CrFe3Ru4 (P4/mmm, no. 123) by DFT-r2SCAN -> G 107 GPa, Young's modulus 277 GPa
NiPd4Se (Cmmm) by DFT-PBEsol -> G 42 GPa, Young's modulus 117 GPa
TaNbC2 (P63/mmc) by DFT-r2SCAN -> G 210 GPa, Young's modulus 519 GPa
Be2IrO4 (I-42d, no. 122) by DFT-r2SCAN -> G 82 GPa, Young's modulus 209 GPa
RaBiO3 (R3, no. 146) by DFT-r2SCAN -> G 17 GPa, Young's modulus 49 GPa
FeF3 (C2, no. 5) by r2SCAN+U -> G 29 GPa, Young's modulus 61 GPa
Pb2MnO4 (P-421c, no. 114) by r2SCAN+U -> G 34 GPa, Young's modulus 87 GPa
ilmenite-type CuVO3 (R-3, no. 148) by DFT-r2SCAN -> G 38 GPa, Young's modulus 106 GPa
Mg2As2O7 (Fd-3m) by DFT-r2SCAN -> G 141 GPa, Young's modulus 344 GPa
Mg3VO4 (P4/mmm, no. 123) by r2SCAN+U -> G 128 GPa, Young's modulus 307 GPa
Ca2MnV3O6 (C2/m, no. 12) by DFT-r2SCAN -> G 87 GPa, Young's modulus 221 GPa
Cu3MnO4 (C2/m) by r2SCAN+U -> G 44 GPa, Young's modulus 119 GPa
Sm2MoMn2FeGe4 (P-4m2, no. 115) by DFT-r2SCAN -> G 64 GPa, Young's modulus 158 GPa
ScAsTe (Pnma, no. 62) by r2SCAN+rVV10 -> G 50 GPa, Young's modulus 124 GPa
LiCa6Ni3O12 (R-3, no. 148) by DFT-r2SCAN -> G 73 GPa, Young's modulus 184 GPa
ZrNF (F-43m, no. 216) by DFT-r2SCAN -> G 74 GPa, Young's modulus 199 GPa